## Cu3Na3P2 (space group #166)
r2SCAN results
B0: 43 GPa

## BeRh2Ti (space group #225)
r2SCAN results
B0: 222 GPa

## MgSb2Te4 (space group R-3m)
r2SCAN results
B0: 23 GPa

## BaSbO2Cl (space group Cmcm)
r²SCAN+rVV10 results
B0: 53 GPa

## TiMnSe4 (space group #10)
r2SCAN results
B0: 24 GPa

## V8Be (space group I4/mmm)
r2SCAN results
B0: 144 GPa

## V10SrO15 (space group #64)
r²SCAN+U results
B0: 172 GPa

## TaSnS2 (space group #194)
PBEsol results
B0: 83 GPa

## Nb2HfC3 (space group #164)
r2SCAN results
B0: 289 GPa

## ThY3 (space group #194)
r2SCAN results
B0: 42 GPa

## LiSr4CuO4(CO3)2 (space group I-42m)
r²SCAN+rVV10 results
B0: 91 GPa

## AgCaSb (space group #62)
r2SCAN results
B0: 56 GPa

## Bi24O41P2 (space group #16)
r2SCAN results
B0: 57 GPa

## Sn4Ni2Co (space group #12)
PBEsol results
B0: 119 GPa

## Hf3ZrN4 (space group P-6m2)
r2SCAN results
B0: 268 GPa

## FeAlSi (space group I4mm)
r2SCAN results
B0: 164 GPa

## ZrGe2 (space group #63)
r2SCAN results
B0: 117 GPa

## Fe5Mn24 (space group #42)
r2SCAN results
B0: 72 GPa

## CuPbF6 (space group #2)
r²SCAN+U results
B0: 28 GPa

## NbLuN2 (space group #62)
r2SCAN results
B0: 230 GPa

## ScSrIO6 (space group #149)
r2SCAN results
B0: 92 GPa

## α-V2Mg2O7 (space group #14)
r²SCAN+rVV10 results
B0: 103 GPa

## Tm3Sb (space group #86)
r2SCAN results
B0: 64 GPa

## Cu3SrGe4O12 (space group #204)
r²SCAN+U results
B0: 230 GPa

## Zn2Si2As3P (space group #5)
r2SCAN results
B0: 81 GPa

## Ag2BeSnSe4 (space group I-4)
r2SCAN results
B0: 56 GPa

## ZnC3O3N5H5 (space group #9)
r²SCAN+rVV10 results
B0: 37 GPa

## Pb2CrO5 (space group C2/m)
r2SCAN results
B0: 41 GPa

## Hg8Sm3 (space group #166)
r²SCAN+rVV10 results
B0: 75 GPa

## ordered Bi2Te2.5S0.5 (space group #166)
r²SCAN+rVV10 results
B0: 30 GPa

## ZrCe4O10 (space group #166)
r²SCAN+rVV10 results
B0: 206 GPa

## Ru4MnSr10O20 (space group #139)
r2SCAN results
B0: 142 GPa